Relaxed structures from a DFT study of C on P's site at the P core of the 30° Shockley partial in InP (F-43m)

They can include metastable forms and reference structures, such as a clean host or a free molecule. Learned potentials proposed many of the starting structures, and made any amorphous part.

The defect in the dipole's cell (CIn288P287, charge -1), relaxed in r2SCAN:
576
Lattice="22.3452 -20.4671 0.9988 21.172 20.4671 -0.9253 0 0 16.707" pbc="T T T"
P 13.004 9.789 -0.412
In 27.547 7.223 -0.254
P 27.513 9.78 -0.252
In 15.431 10.629 -0.279
In 29.907 10.653 -0.335
P 15.469 13.192 -0.25
P 17.887 6.388 -0.231
P 25.14 6.375 -0.196
In 20.306 7.228 -0.194
P 20.285 9.784 -0.207
In 22.698 10.636 -0.2
P 22.708 13.193 -0.157
In 17.892 14.043 -0.17
In 25.114 14.056 -0.189
In 25.213 3.819 -0.138
P 17.97 16.601 -0.074
P 25.152 16.612 -0.1
In 15.853 0.448 0.031
In 22.937 0.412 0.019
In 20.395 17.472 -0.049
P 13.522 -0.475 0.139
In 27.998 -2.982 0.23
In 13.544 -3.026 0.3
P 32.977 -3.742 0.366
In 11.173 -6.542 0.5
In 32.95 -6.325 0.481
P 11.218 -4.025 0.523
P 8.737 -7.273 0.631
In 6.364 -2.937 0.78
In 35.419 -2.928 0.85
P 6.449 -0.379 0.981
In 4.1 0.491 1.017
P 42.969 -0.438 1.108
In 40.576 0.425 1.172
P 35.622 -0.395 1.283
P 4.488 3.017 1.272
P 6.939 6.35 1.444
In 7.02 3.766 1.549
In 35.929 3.886 1.521
P 35.97 6.439 1.561
In 9.356 7.205 1.624
P 9.941 -0.575 1.659
P 11.827 2.922 1.734
P 33.523 3.128 1.69
In 31.145 7.291 1.706
P 31.129 9.838 1.736
In 11.793 10.667 1.662
P 14.228 6.378 1.755
P 28.761 6.388 1.828
In 16.651 7.221 1.847
P 16.648 9.781 1.821
In 26.311 10.634 1.843
P 19.172 2.975 1.948
In 14.239 3.821 1.851
In 28.824 3.827 1.887
P 21.519 6.377 1.901
In 23.931 7.225 1.893
P 23.903 9.782 1.885
In 19.068 10.63 1.88
P 19.093 13.189 1.921
P 26.308 13.19 1.884
In 21.508 14.048 1.94
P 31.265 -0.453 1.977
P 26.424 2.969 1.955
In 21.586 3.82 1.964
P 21.573 16.604 2.035
In 23.984 17.48 2.01
P 24.174 -0.444 2.105
In 12.232 0.414 2.138
In 19.341 0.426 2.13
In 26.574 0.414 2.068
P 16.943 -0.427 2.181
P 19.537 -17.482 2.3
In 21.948 -16.621 2.252
P 22.013 -14.062 2.337
In 24.434 -13.218 2.348
In 21.997 -6.395 2.338
P 21.928 -3.839 2.26
In 17.099 -2.979 2.299
In 24.342 -2.996 2.266
In 33.51 0.661 2.333
In 17.203 -13.194 2.4
P 24.449 -10.655 2.371
P 17.203 -10.639 2.429
In 19.613 -9.795 2.377
In 26.873 -9.818 2.414
P 26.859 -7.255 2.381
P 19.584 -7.239 2.359
P 14.707 -3.845 2.413
P 29.233 -3.84 2.353
In 31.653 -2.952 2.391
In 14.751 -6.4 2.452
In 29.28 -6.4 2.456
In 9.95 -3.038 2.496
P 31.728 -10.684 2.554
In 12.373 -9.812 2.572
P 12.355 -7.262 2.618
P 34.165 -7.222 2.597
In 7.535 -6.42 2.728
In 36.598 -6.402 2.827
P 7.566 -3.875 2.795
P 36.662 -3.841 2.92
In 7.856 0.755 2.891
In 39.109 -3.009 3.021
P 2.983 -0.433 3.109
P 39.374 -0.459 3.242
In 0.598 0.438 3.169
In 36.984 0.374 3.353
C 8.091 2.934 3.354
P 37.102 2.959 3.574
In 10.218 3.607 3.623
P 10.542 6.229 3.705
In 34.774 7.27 3.668
In 32.38 3.987 3.807
P 32.343 6.517 3.798
In 12.947 7.163 3.821
P 12.99 9.753 3.766
In 29.924 10.665 3.838
P 17.878 6.371 3.945
In 27.553 7.239 3.918
P 27.523 9.796 3.922
In 15.412 10.618 3.898
P 15.451 13.187 3.927
P 15.503 2.967 3.958
P 30.034 2.968 3.963
In 17.929 3.813 4.019
In 25.212 3.822 4.035
P 25.148 6.38 3.978
In 20.297 7.22 3.983
P 20.284 9.779 3.968
In 22.698 10.637 3.976
P 22.721 13.198 4.017
In 17.876 14.035 4.011
In 25.13 14.068 3.985
In 30.122 0.387 4.104
P 22.809 2.97 4.059
P 17.946 16.595 4.116
P 25.208 16.63 4.067
In 20.368 17.464 4.131
P 27.731 -0.453 4.194
P 20.579 -0.439 4.204
In 15.646 0.424 4.23
In 22.972 0.417 4.185
P 23.14 -17.472 4.337
In 25.572 -16.628 4.334
In 20.718 -2.991 4.344
In 18.324 -16.63 4.399
P 25.642 -14.062 4.433
In 20.802 -13.213 4.43
P 23.209 -7.246 4.434
P 25.564 -3.85 4.375
P 18.317 -3.841 4.38
In 27.984 -2.996 4.416
P 13.213 -0.432 4.37
P 18.391 -14.066 4.476
In 28.078 -13.221 4.51
P 20.815 -10.651 4.464
P 28.094 -10.654 4.515
In 16.002 -9.799 4.53
In 23.232 -9.805 4.456
P 15.975 -7.247 4.523
In 18.378 -6.395 4.45
In 25.631 -6.408 4.459
P 32.992 -3.73 4.54
In 13.471 -2.977 4.479
P 13.6 -10.653 4.627
In 30.521 -9.803 4.624
P 30.534 -7.225 4.563
In 11.11 -6.342 4.678
In 32.953 -6.316 4.655
P 11.052 -3.753 4.697
P 8.732 -7.25 4.806
In 6.451 -2.946 4.908
In 35.459 -2.971 5.02
P 6.759 -0.388 4.998
In 4.305 0.442 5.142
In 33.596 0.654 5.132
In 7.025 3.681 5.186
P 42.888 -0.444 5.297
In 40.5 0.427 5.376
P 4.505 2.986 5.382
P 35.842 -0.472 5.486
P 6.943 6.285 5.554
In 35.955 3.895 5.68
P 35.978 6.445 5.745
In 9.344 7.177 5.748
P 11.751 2.87 5.829
In 11.788 10.66 5.829
P 33.566 3.106 5.864
P 14.206 6.339 5.93
In 31.138 7.3 5.905
P 31.126 9.844 5.919
In 14.188 3.767 5.997
In 28.812 3.832 6.03
P 28.755 6.392 6.001
In 16.632 7.201 6.017
P 16.64 9.766 5.992
In 26.308 10.626 6.019
P 19.179 2.973 6.117
P 26.415 2.97 6.128
In 21.591 3.819 6.138
P 21.521 6.374 6.075
In 23.932 7.221 6.065
P 23.901 9.777 6.06
In 19.062 10.62 6.053
P 19.094 13.181 6.092
P 26.299 13.18 6.064
In 21.509 14.045 6.109
P 31.47 -0.382 6.179
P 21.581 16.603 6.198
In 23.992 17.484 6.162
P 16.961 -0.437 6.277
P 24.146 -0.448 6.298
In 19.354 0.423 6.263
In 26.536 0.415 6.269
In 21.935 -16.619 6.431
P 21.924 -3.841 6.447
In 24.338 -2.999 6.449
P 19.52 -17.481 6.479
P 22.006 -14.059 6.513
In 24.426 -13.208 6.511
P 24.449 -10.647 6.546
P 19.581 -7.238 6.544
In 21.995 -6.397 6.52
P 14.706 -3.857 6.537
P 29.26 -3.818 6.527
In 17.097 -2.987 6.455
In 17.21 -13.19 6.578
P 17.203 -10.636 6.615
In 19.613 -9.795 6.558
In 26.875 -9.807 6.594
P 26.868 -7.243 6.559
In 14.755 -6.41 6.609
In 29.292 -6.383 6.631
In 31.682 -2.908 6.567
In 12.081 0.431 6.564
P 31.726 -10.705 6.725
In 12.373 -9.819 6.708
P 12.356 -7.27 6.704
P 34.16 -7.228 6.771
In 7.524 -6.433 6.911
In 9.926 -3.089 6.931
In 36.593 -6.408 7.014
P 7.524 -3.887 7.003
P 36.648 -3.849 7.127
In 39.088 -2.995 7.209
P 3.014 -0.423 7.196
In 7.672 0.462 7.249
In 0.621 0.438 7.282
P 39.315 -0.443 7.466
P 8.078 2.983 7.505
In 36.923 0.453 7.608
P 9.923 -0.624 7.76
P 37.104 3.009 7.765
In 34.761 7.284 7.845
In 10.547 3.716 7.894
P 10.565 6.306 7.881
P 13.002 9.782 7.939
In 32.366 3.905 7.956
P 32.351 6.46 7.966
In 12.978 7.204 7.995
In 29.905 10.651 8.018
P 15.523 2.973 8.111
P 29.998 3.002 8.129
P 17.883 6.383 8.116
In 27.546 7.221 8.099
P 20.28 9.779 8.145
P 27.511 9.777 8.1
In 15.428 10.624 8.073
P 15.467 13.188 8.102
In 30.177 0.453 8.209
P 22.805 2.966 8.239
In 17.939 3.83 8.181
In 25.212 3.817 8.216
P 25.139 6.374 8.157
In 20.302 7.223 8.156
In 22.694 10.629 8.152
P 22.699 13.185 8.195
In 17.89 14.041 8.182
In 25.105 14.041 8.162
P 25.134 16.595 8.248
P 27.783 -0.436 8.341
P 17.97 16.599 8.279
In 20.395 17.471 8.302
P 20.53 -0.434 8.389
In 15.843 0.444 8.38
In 22.935 0.411 8.373
P 23.169 -17.473 8.494
In 25.609 -16.624 8.467
In 20.699 -2.986 8.522
P 13.509 -0.478 8.485
In 18.337 -16.62 8.585
P 25.641 -14.065 8.591
In 28.086 -13.27 8.627
In 20.807 -13.209 8.61
P 20.821 -10.649 8.642
In 23.237 -9.804 8.634
P 23.217 -7.244 8.611
In 18.362 -6.39 8.63
In 25.637 -6.401 8.635
P 18.292 -3.833 8.559
P 25.577 -3.842 8.55
In 13.543 -3.03 8.648
In 27.997 -2.982 8.585
P 18.397 -14.059 8.656
P 28.099 -10.69 8.677
In 15.985 -9.794 8.709
P 15.953 -7.237 8.705
P 30.53 -7.238 8.738
P 32.977 -3.744 8.719
P 13.572 -10.626 8.806
In 30.518 -9.817 8.791
In 11.174 -6.562 8.847
In 32.949 -6.327 8.831
P 11.223 -4.049 8.861
P 8.733 -7.275 8.981
In 6.352 -2.996 9.106
In 35.418 -2.929 9.202
P 6.399 -0.437 9.253
In 4.066 0.471 9.357
P 42.971 -0.438 9.46
In 40.576 0.424 9.525
P 35.623 -0.396 9.637
P 4.418 3.005 9.594
In 6.876 3.826 9.613
P 6.926 6.383 9.763
In 35.931 3.887 9.876
P 35.97 6.44 9.917
In 9.365 7.193 9.948
P 9.974 -0.636 10.002
P 11.884 2.92 10.047
P 33.524 3.128 10.045
In 11.794 10.668 10.009
P 14.237 6.38 10.104
In 31.143 7.292 10.06
P 31.126 9.84 10.091
In 14.29 3.821 10.181
In 28.823 3.827 10.241
P 28.759 6.388 10.182
In 16.659 7.225 10.197
In 23.93 7.223 10.245
P 16.652 9.784 10.173
P 23.901 9.78 10.238
In 19.071 10.632 10.232
In 26.309 10.63 10.196
P 26.305 13.186 10.236
P 31.265 -0.454 10.33
P 19.169 2.976 10.293
P 26.423 2.969 10.309
In 21.584 3.82 10.315
P 21.518 6.376 10.252
P 19.093 13.191 10.274
In 21.508 14.047 10.293
In 26.573 0.414 10.422
P 21.572 16.605 10.389
In 23.984 17.474 10.364
P 16.938 -0.426 10.531
P 24.173 -0.444 10.459
In 12.244 0.415 10.496
In 19.337 0.427 10.481
In 21.959 -16.624 10.597
P 21.927 -3.84 10.615
In 24.342 -2.997 10.621
P 19.546 -17.482 10.651
P 22.015 -14.064 10.688
In 24.435 -13.22 10.688
P 24.451 -10.659 10.722
In 19.613 -9.796 10.732
P 26.861 -7.263 10.732
P 19.584 -7.239 10.713
In 21.997 -6.396 10.692
P 29.233 -3.843 10.706
In 17.097 -2.978 10.652
In 31.653 -2.954 10.743
In 33.511 0.66 10.686
In 17.204 -13.194 10.755
P 17.203 -10.639 10.784
In 26.878 -9.828 10.757
In 14.749 -6.401 10.806
In 29.281 -6.403 10.807
P 14.704 -3.845 10.765
In 9.963 -3.096 10.847
P 31.729 -10.693 10.904
In 12.372 -9.814 10.928
P 34.165 -7.221 10.948
P 12.352 -7.264 10.974
In 7.532 -6.427 11.082
P 7.559 -3.878 11.147
In 36.599 -6.401 11.178
In 7.827 0.438 11.184
P 36.663 -3.84 11.273
In 39.111 -3.008 11.374
P 2.983 -0.435 11.468
In 0.595 0.436 11.524
P 39.378 -0.458 11.597
In 36.986 0.374 11.707
P 8.128 2.941 11.727
P 37.108 2.96 11.927
In 34.774 7.272 12.023
In 10.589 3.723 12.078
P 10.583 6.309 12.069
P 13.006 9.786 12.119
In 32.379 3.988 12.16
P 32.343 6.517 12.151
In 12.997 7.21 12.176
In 29.922 10.669 12.193
P 15.52 2.972 12.312
P 30.034 2.968 12.317
P 17.883 6.375 12.298
P 25.147 6.381 12.331
In 20.302 7.222 12.336
In 27.553 7.24 12.272
P 20.286 9.781 12.322
P 27.522 9.797 12.277
In 15.429 10.636 12.251
In 22.7 10.636 12.33
P 15.458 13.201 12.281
In 25.127 14.06 12.34
P 22.805 2.971 12.413
In 17.945 3.816 12.372
In 25.21 3.823 12.389
P 22.718 13.196 12.371
In 17.883 14.043 12.365
P 25.197 16.62 12.425
P 27.731 -0.454 12.547
In 22.971 0.418 12.538
In 30.122 0.387 12.457
P 17.951 16.601 12.47
In 20.374 17.468 12.488
P 20.577 -0.437 12.555
In 15.655 0.428 12.586
P 23.144 -17.473 12.692
In 25.57 -16.615 12.696
P 25.565 -3.856 12.728
P 18.315 -3.839 12.734
In 20.717 -2.989 12.697
P 13.218 -0.431 12.725
In 18.332 -16.631 12.752
P 18.395 -14.067 12.829
P 25.636 -14.058 12.787
In 20.807 -13.215 12.784
In 28.065 -13.222 12.849
P 20.818 -10.653 12.817
In 23.235 -9.809 12.809
P 23.211 -7.249 12.787
In 18.377 -6.394 12.804
In 25.634 -6.415 12.811
In 13.472 -2.98 12.834
In 27.984 -2.998 12.768
P 28.097 -10.656 12.866
In 16.001 -9.798 12.884
P 15.973 -7.246 12.877
P 30.535 -7.227 12.915
P 32.992 -3.73 12.893
P 13.599 -10.651 12.984
In 30.524 -9.804 12.974
In 11.111 -6.347 13.038
In 32.954 -6.316 13.007
P 11.054 -3.757 13.062
P 8.728 -7.244 13.166
In 6.441 -2.983 13.281
In 35.46 -2.97 13.373
P 6.748 -0.427 13.385
In 4.304 0.433 13.506
In 33.596 0.654 13.485
P 42.895 -0.44 13.658
In 40.505 0.428 13.732
P 35.842 -0.471 13.839
P 4.457 2.986 13.773
In 6.901 3.811 13.851
P 6.94 6.376 13.938
In 35.957 3.895 14.032
P 35.979 6.445 14.097
In 9.371 7.2 14.136
P 33.567 3.106 14.216
In 11.794 10.673 14.187
P 11.839 2.89 14.258
P 14.226 6.361 14.29
In 31.137 7.302 14.258
P 16.649 9.779 14.346
P 31.126 9.846 14.272
In 14.265 3.795 14.377
In 28.811 3.832 14.383
P 21.522 6.377 14.43
P 28.754 6.393 14.355
In 16.65 7.216 14.374
In 23.934 7.223 14.42
P 23.902 9.78 14.415
In 19.07 10.628 14.408
In 26.31 10.63 14.375
P 19.099 13.187 14.447
P 26.302 13.184 14.421
P 31.47 -0.382 14.532
P 19.177 2.977 14.479
P 26.414 2.97 14.481
In 21.591 3.821 14.495
In 21.514 14.049 14.465
In 23.997 17.49 14.527
P 16.965 -0.433 14.632
In 19.358 0.427 14.618
In 26.536 0.415 14.622
P 21.585 16.607 14.554
P 24.146 -0.448 14.65
P 19.529 -17.479 14.834
In 21.946 -16.62 14.793
P 21.924 -3.841 14.799
In 17.098 -2.985 14.81
In 24.338 -3 14.801
P 22.01 -14.06 14.869
In 17.211 -13.19 14.93
In 24.429 -13.209 14.878
P 24.452 -10.649 14.902
In 19.615 -9.795 14.91
P 19.582 -7.238 14.896
P 26.871 -7.249 14.914
In 21.996 -6.398 14.872
P 14.707 -3.854 14.894
P 29.26 -3.818 14.879
In 31.683 -2.908 14.92
In 12.094 0.411 14.922
P 17.205 -10.635 14.968
In 26.88 -9.815 14.953
In 14.756 -6.407 14.964
In 29.293 -6.384 14.984
P 31.731 -10.689 15.082
In 12.372 -9.814 15.065
P 12.355 -7.265 15.067
P 34.163 -7.218 15.126
In 7.526 -6.424 15.277
In 9.924 -3.073 15.295
In 36.596 -6.402 15.369
P 7.524 -3.876 15.383
P 36.65 -3.844 15.481
In 39.09 -2.993 15.563
P 3.028 -0.419 15.568
In 0.631 0.44 15.646
In 7.673 0.471 15.634
P 39.315 -0.44 15.819
In 36.923 0.453 15.961
P 8.079 2.985 15.996
P 9.931 -0.601 16.119
P 37.104 3.009 16.116
In 34.762 7.284 16.197
In 10.555 3.728 16.281
In 32.366 3.905 16.308
P 10.569 6.318 16.257
P 32.352 6.46 16.317
In 12.983 7.213 16.355
P 15.526 2.98 16.504
P 29.998 3.002 16.481
In 30.177 0.453 16.562
P 22.806 2.967 16.594
In 17.944 3.835 16.55
P 20.532 -0.433 16.743
P 27.783 -0.436 16.694
P 23.17 -17.472 16.866
In 18.337 -16.62 16.937
In 25.61 -16.624 16.889
P 18.294 -3.833 16.912
P 25.578 -3.842 16.902
In 20.701 -2.985 16.874
P 18.397 -14.059 17.009
P 25.643 -14.063 16.959
In 28.083 -13.261 17.045
In 20.807 -13.208 16.966
P 28.099 -10.683 17.048
P 20.822 -10.648 16.994
In 23.238 -9.803 16.989
P 23.218 -7.244 16.964
In 18.363 -6.39 16.982
In 25.638 -6.401 16.987
In 15.986 -9.794 17.061
P 15.955 -7.237 17.058
P 30.53 -7.232 17.093
P 13.574 -10.625 17.159
In 30.518 -9.809 17.153
